tetragonal Ru6Ag5Zn2Al2Ge3 in No. 123
functional: DFT-PBEsol
resistivity at 300 K: 15.1 μΩ cm